Computed values

Within r2SCAN meta-GGA, Ga2Al4O9 in P-3c1 is found to have a mass density of 4.88 g/cm^3, a formation energy ΔE$_{cp}$ relative to the most competing phases of 14 meV atom⁻¹ and a cohesive energy E$_c$ of 5.93 eV/atom. Hf2Ta2Rh in I4/mmm was studied in r2SCAN meta-GGA, where its net magnetic moment μ equals 0.00 μ_B/atom. Zr$_2$Nb$_2$C$_3$ in R$\bar{3}$m, No. 166 (spin-orbit: if heavy) was studied in linear response in r2SCAN, where its electron-phonon coupling constant λ equals 0.32. Within r2SCAN meta-GGA, SrMgAg$_2$ in Pna2$_1$, No. 33 is found to have a net magnetic moment μ of 0.00 μ_B/atom. The (010) surface of TlTaO$_4$ in P2/c, No. 13 was studied in r2SCAN meta-GGA, where its surface energy σ equals 0.64 J m⁻². Within r2SCAN meta-GGA, the (211) surface of C15 ZrFe$_2$ is found to have a work function φ of 3.78 eV. Within Boltzmann equation in r2SCAN+rVV10, Ca$_5$CrN$_5$ in C2/m, No. 12 is found to have a coherence fraction κ$_C$/(κ$_P$ + κ$_C$) at 300 K from r2SCAN BTE calculations of 9.37 %, a κ$_L$ anisotropy (max/min) at 300 K from the r²SCAN phonon BTE of 1.62, a smallest eigenvalue of the κ$_L$ tensor at 300 K (r2SCAN-BTE) of 2.72 W/(m·K), a r2SCAN BTE mode-averaged phonon linewidth normalized by frequency at 300 K of 2.24 % and an average κ$_{lat}$ (r2SCAN+vdW, 300 K) of 3.83 W/(m·K). Ni$_3$InSn$_2$ in P6/mmm, No. 191 was studied in r2SCAN meta-GGA, where its formation energy from the elements equals -0.24 eV/atom. Rb$_2$TiCl$_4$F$_2$ in C2/m, No. 12 was studied in r2SCANh, where its computed bandgap equals 3.31 eV. Sr$_2$Au$_6$Zn$_3$ in R$\bar{3}$c, No. 167 was studied in r2SCAN meta-GGA, where its shear elastic modulus equals 25 GPa and its Young's modulus E equals 69 GPa. The (100) surface of MgHg$_3$S$_4$ in P$\bar{4}$3m, No. 215 was studied in r2SCAN meta-GGA, where its ionization potential (IP) equals 6.04 eV. Within r2SCAN+rVV10, the (114) surface of scheelite-type YVO4 in I41/a is found to have a surface energy σ of 1.21 J m⁻². Within r2SCAN meta-GGA, the (010) surface of AuSi in Cmcm, No. 63 is found to have a work function φ of 4.31 eV. Within r2SCAN meta-GGA, Nd$_2$NiSb$_4$ in P$\bar{4}$m2, No. 115 is found to have a V/N of 26.5 Å³ per atom. Within r2SCAN+rVV10, from the Fermi surface, NaSn$_3$Se$_4$ in Cmmm, No. 65 is found to have a mean plasma frequency of 2.85 eV. Ba$_2$BiSb$_2$ in Immm, No. 71 (temperature: 700) was studied in PET-MAD corrected by r2SCAN+rVV10, by classical dynamics at 300 K, where its linear thermal expansion coefficient at 300 K from molecular dynamics with a DFT-corrected potential equals 17.17 10⁻⁶/K. Within r2SCAN+rVV10, HfO2 in P-3m1 is found to have a phonon mean free path at 50% cumulative lattice thermal conductivity at 300 K (BTE, r2SCAN) of 24.7 nm and a fractional four-phonon contribution to the inverse lifetime of heat-carrying phonons at 300 K from Boltzmann transport theory at the r2SCAN level of 8.0 %. cubic ZrC was studied in r2SCAN meta-GGA, where its plasma energy ħω_p (r2SCAN) equals 3.22 eV, its 300 K resistivity of 8-nm-wide square nanowires calculated with the r²SCAN functional equals 46.4 micro-ohm cm, its Ziman resistivity ρ$_e$-ph at T = 77 K (r²SCAN) equals 0.92 micro-ohm cm, its electron transport lifetime τ$_{tr}$ at 300 K (Drude model, r2SCAN) equals 25.9 fs, its phonon-limited temperature coefficient of resistivity α (r2SCAN, 300 K) equals 0.504 % per K and its resistivity anisotropy ρ$_{max}$/ρ$_{min}$ (r2SCAN) equals 1.00. Within r2SCAN meta-GGA, the (11$\bar{2}$0) surface of Sr$_3$(BO$_3$)P in P6$_3$/mmc, No. 194 is found to have an ionization potential (IP) of 3.32 eV. Mg2SeS in R-3m was studied in r2SCAN meta-GGA, where its shear elastic modulus equals 51 GPa and its Young's modulus E equals 124 GPa. Ba$_3$Mn$_2$O$_8$ in R$\bar{3}$m, No. 166 was studied in Boltzmann equation in r2SCAN (remark: without scattering by spins), where its κ$_L$ anisotropy (max/min) at 300 K from the r²SCAN phonon BTE equals 1.24, its smallest eigenvalue of the κ$_L$ tensor at 300 K (r2SCAN-BTE) equals 1.09 W/(m·K) and its average lattice thermal conductivity at 300 K (r2SCAN) equals 1.18 W/(m·K). Within HSE06 hybrid DFT, Cs$_2$GeSe$_3$ in C2/m, No. 12 is found to have a computed lowest direct bandgap of 2.78 eV. GaGeTe in R$\bar{3}$m, No. 166 was studied in r2SCAN+rVV10 with the gap of HSE06, with independent particles, where its maximum refractive index over all polarization directions at a wavelength of 1550 nm equals 3.34. La$_{10}$C$_4$I$_{15}$ in P$\bar{1}$, No. 2 was studied in r2SCAN+rVV10, where its shear elastic modulus equals 14 GPa and its Young's modulus E equals 36 GPa.